1. Mo (Im-3m), W-H pair (W on Mo's site and interstitial H), 108-site supercell, 5.30 Å apart, sharing no host neighbours, H beside 4 Mo: RPBE on rescaled r2SCAN geometries (remark: not checked against measurements) binding energy of the complex (positive if association is favoured) 0.002 eV
2. Ru (P6_3/mmc, hexagonal), Mo-F complex (substitutional Mo and off-center substitutional F on two Ru sites), 96-site supercell, 3.43 Å apart, on lattice sites 3.79 Å apart, sharing 2 host neighbours, F beside 3 Ru: RPBE on rescaled r2SCAN geometries (remark: the same calculation in r2SCAN missed its lab check on indium's pairs in Cu and Ag; may include binding to the vacancy beside F; the interaction reaches far, so further shells and periodic images may matter) binding energy of the complex (positive if association is favoured) -0.036 eV